Computed values

r²SCAN predicts that O<sub>4</sub>Ra<sub>2</sub>Si (space group #12) (remark: the crystal is unstable) has an energy released on reaction with ice of 0.19 eV per molecule.
r²SCAN predicts that BaO<sub>4</sub>RaSi (space group #62) has an energy released on reaction with ice of 0.05 eV per molecule and a mass of H₂O taken up from ice in the first step relative to the material's initial mass of 15.8 %.